Calculated properties

Formula  Symmetry  Method  Remark  Result
LuScAs2O8  I-4m2  mBJ  doubtful  directional harmonic mean hole mass ⟨1/mh*⟩⁻¹ 4.600 m0
BaSrHgP₂  Cmc2₁  GGA-PBEsol  -  directional harmonic mean hole mass ⟨1/mh*⟩⁻¹ 0.258 m0; GH 28.08 GPa; Hill-averaged Young's modulus 70.22 GPa; Poisson's ratio (Hill) 0.250; aggregate compressional wave velocity VP 3.776 km/s
Sn5PbO8  P-1  r²SCAN+rVV10  -  directional harmonic mean hole mass ⟨1/mh*⟩⁻¹ 0.878 m0; maximum phonon frequency at Γ (simulation cell) 687.0 cm^-1; mixing energy relative to Sn₃O₄ and Pb₃O₄ in the P21/c structure 108.4 meV atom⁻¹
RbCdCl₃  P6₃/mmc  HSE06 hybrid DFT  doubtful  directional harmonic mean hole mass ⟨1/mh*⟩⁻¹ 1.178 m0